formula	case	method	remark	nuclear quadrupole coupling constant C_Q of ¹⁷O [MHz]
low-density non-crystalline InGaZnO4 (mass density 5.53 g/cm³)	O atom (bonded to 1 In, 1 Ga and 2 Zn; 3.44 Å from the defect) at an O vacancy holding two H (charge +2; as one H on metal and a hydroxyl; the missing O was bonded to 4 In; nearest metals In at 2.3 Å, In at 2.3 Å, In at 2.3 Å, In at 2.6 Å and Ga at 3.6 Å)	LAK on r²SCAN geometries	such values missed their lab check; a learned potential made the glass	2.66